Simulation summary

Y3Mg2C in Cmmm | r2SCAN | interband part of Im ε(ω) at a photon energy of 3 eV: 9.5 | interband part of Im ε(ω) at a photon energy of 5 eV: 4.2